Computed values

DFT-r2SCAN predicts that trigonal GaAl3P3As [P3m1] has a static dielectric constant κ of 10.
DFT-r2SCAN gives MgZnTe2 [P-4m2] (-1.5% biaxial strain in the (001) plane) a static dielectric constant κ of 9.
DFT-PBEsol gives LaInAl2N4 [I-4] (remark: doubtful) a static dielectric constant κ of 15.
DFT-r2SCAN gives CdIn2Se4 [I-42m] (remark: doubtful) a static dielectric constant κ of 10.
DFT-PBEsol predicts that CsLiTe [P-6m2] has a static dielectric constant κ of 8.
DFT-r2SCAN predicts that Cs2GeF2Cl4 [I4/mmm] (+2% biaxial strain in the (001) plane) has a static dielectric constant κ of 6.
DFT-PBEsol predicts that rhombohedral magnesium hafnate [R3c] has a static dielectric constant κ of 17.
DFT-r2SCAN gives rhombohedral Lu2C3N6 [R32] (+0.75% biaxial strain in the (10-10) plane) a static dielectric constant κ of 9.
DFT-PBEsol gives rhombohedral La2ScAlO6 [R-3] a static dielectric constant κ of 34.
DFT-r2SCAN predicts that rhombohedral CaSc2HfO6 [R-3] has a static dielectric constant κ of 15.
DFT-PBEsol predicts that monoclinic Cu2AlGaI8 [C2] has a static dielectric constant κ of 6.
DFT-PBEsol gives rhombohedral Mg2SeTe [R-3m] a static dielectric constant κ of 20.
When unstrained SrHfO3 (Pnma) is measured, the static permittivity is 19 (approximate value). DFT-r2SCAN predicts that orthorhombic strontium hafnium oxide [Cmcm] (-1.5% biaxial strain in the (001) plane) has a static dielectric constant κ of 20.
DFT-PBEsol predicts that monoclinic TaNb3N4O4 [Cm] has a static dielectric constant κ of 56.
DFT-r2SCAN predicts that rhombohedral GaRhF6 [R-3] has a static dielectric constant κ of 6.
DFT-PBEsol gives rhombohedral Rb3ScCl6 [R-3] a static dielectric constant κ of 6.
DFT-PBEsol gives rhombohedral Lu2BiSbO6 [R3] (remark: doubtful) a static dielectric constant κ of 16.
DFT-r2SCAN gives Ba2LuPO6 [Fm-3m] a static dielectric constant κ of 20.
DFT-PBEsol predicts that tetragonal CsRbCa2As2 [P4mm] has a static dielectric constant κ of 13.
SOGGA predicts that monoclinic Ba2CN2BrI [Cm] (at 1.5 GPa) has a static dielectric constant κ of 9.
DFT-r2SCAN gives monoclinic In3GaTeSe3 [Pm] a static dielectric constant κ of 17.
r2SCAN+D4 gives rhombohedral Ba4As2HBr [R-3m] (-1.5% biaxial strain in the (0001) plane) a static dielectric constant κ of 15.
DFT-r2SCAN predicts that thortveitite-type lutetium disilicate (at 8 GPa) has a static dielectric constant κ of 8.
DFT-r2SCAN gives rhombohedral Rb3Sc2AlSb3H3 [R3] a static dielectric constant κ of 10.